At the DFT-LDA level, the (110) surface of rock-salt NaBr in Fm-3m (4.2 Å film) shows a surface energy σ of 0.33 J m⁻². Experimentally, NaBr (Fm-3m) has a surface energy of 0.178 J/m² ((001) face, extrapolated to 0 K, cleavage or contact angle). According to DFT (PBE), a neutral N interstitial in YSc2InN4 in I-4m2 (32-atom cell) has a largest displacement magnitude among host-lattice atoms of 0.702 Å. According to AM05, Na6AuCuO4 in Cmmm has a calculated band-gap energy of 1.52 eV. According to DFT (PBEsol), the (11-20) As1 Ga2 N1 surface in P3m1 (5.4 Å film) has an ionization potential (IP) of 5.07 eV. According to rev-vdW-DF2, a neutral S monovacancy in Mo2 S1 Te3 in P3m1 (24-atom cell, from the pure elements) has a defect formation energy of 3.65 eV. According to MACE-MPA-0 (machine-learned potential), a neutral N monovacancy (site 5 of 6) in Ga5 In1 N6 in P3m1 (36-atom cell, from the pure elements) has a defect formation energy of 2.61 eV. At the DFT (PBEsol) level, the (110) Ru2 Ta1 Ti1 surface in P4/mmm (6.5 Å film) shows a workfunction of 4.68 eV. According to HSE06@PBE, a sheet of PbSnO2 in Pmma (2 layers) has a calculated smallest valence-to-conduction band gap at the same k-point of 1.998 eV. According to HSE06@PBE, Al1 P1 in Imm2 (under -1% of biaxial strain in the (110) plane) has a calculated widest band gap in the vicinity of the Fermi level of 2.170 eV and a calculated E_LUMO − E_HOMO of 2.170 eV. In experiments on unstrained Al1 P1 (F-43m), the band gap is 2.45 eV (300 K). According to DFT (PBEsol), neutral C at an interstitial site in 3C-Ag (27-atom cell, from the pure elements) (remark: doubtful) has a defect formation energy of 4.00 eV. At the r2SCAN meta-GGA level, neutral interstitial O in C1 O1 Zr2 in P4/mmm (32-atom cell) shows a largest displacement magnitude among host-lattice atoms of 0.468 Å. At the DFT (PBE) level, Pt2NiAgAl4 in Amm2 shows a density of states N(E) averaged over approximately E_F ± 0.4 eV of 0.296 states/eV per atom.